{"formula": "Mg7Ti", "sg": "P-6m2", "case": "+0.75% biaxial strain in the (0001) plane", "xc": "PBE", "density of electronic states g(E) within roughly 0.2 eV on either side of the Fermi level [states/eV per atom]": 0.650, "DOS spin polarization near E_F [%]": 7.79, "maximum local spin moment [μ_B]": 1.013, "energy difference ΔE with respect to the unstrained lattice [meV atom⁻¹]": 0.648, "average in-plane stress (σ_xx + σ_yy)/2 (tensile > 0) [GPa]": 0.714}
{"formula": "Sc-Zr-Ru-Ni compound ScZrRu₃Ni₃", "sg": "P4̄m2", "case": "uniaxial [110] strain of +0.8%", "xc": "PBEsol", "density of electronic states g(E) within roughly 0.2 eV on either side of the Fermi level [states/eV per atom]": 1.006, "energy difference ΔE with respect to the unstrained lattice [meV atom⁻¹]": 0.508, "uniaxial stress (tension positive) [GPa]": 1.698}